First-principles data

SnS2, sheet; GGA-PBE; ionization potential: 6.81 eV
SrMn2P2 (P-3m1); GGA-PBEsol; density of states within about 0.4 eV of the Fermi level: 0.722 states/eV per atom; spin polarisation near the Fermi level: 3.55 %; largest spin moment on one atom: 1.723 μB
CdZn$_5$O$_6$ (Pmm2), neutral vacancy on the Zn sublattice (site 2 of 3), 24-atom simulation cell; GGA-PBE (remark: doubtful: the moment doesn't fit the electron count, so bands are partly filled on this k-mesh); net spin moment of the cell: 1.88 μB; largest spin moment on one atom: 0.301 μB
VReSi4, (100) film, about 8 Å thick ({001} on the underlying tetragonal axes), with Ga for the outermost Si; GGA-PBEsol; work function: 3.66 eV
half-Heusler LuNiSb, (110) slab, 8.7 Å thin film; GGA-PBEsol; mean distance to the nearest neighbour: 2.592 Å; distance between the film's outermost nuclei: 6.769 Å; shortest distance between two atoms: 2.524 Å
hcp Pd (P6$_3$/mmc), (0001) slab, 4.6 Å thin film; GGA-PBE; surface energy: 1.25 J/m² [lab value: Pd (fcc, Fm-3m): mean surface energy 2.1 J/m²]
FeCo$_2$ (P-3m1), (0001) slab, 12.1 Å thin film; PBE+D2; net magnetic moment: 1.95 μB per atom
Sr$_2$ZrTiO$_6$ (I4/m), O-site N (6-fold site), doped with 16.7% nitrogen; WC; net spin moment of the cell: 1 μB; largest spin moment on one atom: 0.498 μB
CuSnO$_2$ (P4mm), two-dimensional crystal, 1 ML; SevenNet-l3i5 (machine-learned potential) (remark: doubtful: it includes the strain energy of another functional's geometry); formation energy: -0.83 eV per atom
Ga$_4$N$_3$As (Pmm2); r²SCAN; density of states within about 0.4 eV of the Fermi level: 0.064 states/eV per atom
SnGe$_4$Si$_4$C$_3$ (Cm); GGA-PBE; density: 4.532 g/cm³; mean distance to the nearest neighbour: 2.032 Å; lattice constant a: 13.66 Å; lattice constant b: 3.553 Å; lattice constant c: 8.783 Å; β of the conventional cell: 106.6 °
CdZnSb$_3$I (Cc); LDA; lowest optical phonon at the zone centre (negative if imaginary): 31.63 cm⁻¹
LaTaO4 (C2/c), neutral Li interstitial, 24-atom cell, from the pure elements; GGA-PBEsol; formation energy: 0.80 eV
ordered Sn$_{0.5}$Ge$_{0.5}$O$_2$ (P2$_1$/c), (001) slab, 9.8 Å thin film; RPBE; calculated band gap: 0.86 eV
PbSnSSe (R3m), neutral Se-on-Sn antisite defect, 28-atom supercell, referenced to the pure elements; GGA-PBE; formation energy: 1.81 eV
ordered HgS$_{0.5}$Te$_{0.5}$ (R3m), Te-site Sb, 1 of 7 replaced; GGA-PBEsol; density of states within about 0.4 eV of the Fermi level: 0.173 states/eV per atom
BaPbF$_2$ClI (Pm); GGA-PBEsol; volume: 24.4 Å³ per atom
Y$_2$Al$_3$In$_3$N$_8$ (R-3m); PET-OMAD-S+D3(BJ) (machine-learned potential); formation energy: -0.88 eV per atom
ordered ReSi$_{0.5}$Ge$_{0.5}$ (P2$_1$), (100) slab, 9.6 Å thin film; GGA-PBEsol; density of states within about 0.2 eV of the Fermi level: 0.686 states/eV per atom
ordered Na$_{0.25}$Li$_{0.75}$H (Pm-3m), neutral vacancy on the Li sublattice, 32-atom supercell, referenced to the pure elements; PW91 (remark: doubtful: it includes the strain energy of another functional's geometry); formation energy: 3.00 eV
Cu$_6$PtNi (P-6m2); GGA-PBEsol; calculated band gap: 0.00 eV
Ni2AuSn (Fm-3m), (110) surface, 6.5 Å film; GGA-PBE; density of states within about 0.2 eV of the Fermi level: 0.618 states/eV per atom
Ga$_3$NAs$_2$ (Imm2), (100) slab, 7.5 Å thin film; PW91; calculated band gap: 1.35 eV
Ta$_2$CuS$_4$ (P3m1); PBE+D3(BJ); lattice constant a: 3.328 Å; lattice constant c: 12.53 Å